Compound & Case & Method & Remark & Activation energy from the adsorbed reactant [eV] \\
\hline
surface reaction CHC(O)CF$_{2}$O_ads → CHC(CF$_{2}$)O_ads + O_ads on single-crystal Cu(111) & - & optB88-vdW//rev-vdW-DF2 & the same calculation in rev-vdW-DF2 missed its lab check & 1.50 \\
the reaction Ru(acac)(CO)2* → Ru(CO)2* + acac* on Ru(10-15) & acac: acetylacetonate & r2SCAN+rVV10//rev-vdW-DF2 & the same calculation in rev-vdW-DF2 missed its lab check; the barrier may be far too high, as the path may not begin at the reactant's lowest pose; DFT didn't follow the whole path & 0.92 \\